Computed values

| Formula | Symmetry | System | Method | Density [g/cm³] | Mean distance to the nearest neighbour [Å] |
|---|---|---|---|---|---|
| manganese tribromide | R-3, no. 148 | AFM, alternating (10-10) planes | r2SCAN+rVV10 | 4.474 | 2.433 |